First-principles data

corundum (Al₂O₃), Mg_Al–Ge_Al center, charge -1, spin 1/2, about C3 symmetry
functional: PBEsol on HSE06 geometries
remark: this charge is never the stable one
total spin population on the Al atoms: 0.03 electrons
total spin population on the Ge atoms: 0.37 electrons
total spin population on the Mg atoms: 0.00 electrons
total spin population on the O atoms: 0.60 electrons

wurtzite AlN (space group P6₃mc, no. 186), V_N–Sc_Al center, charge 0, spin 1/2, about Cs symmetry
functional: r²SCAN on HSE06 geometries
total spin population on the Al atoms: 0.43 electrons
total spin population on the N atoms: 0.21 electrons
total spin population on the Sc atoms: 0.36 electrons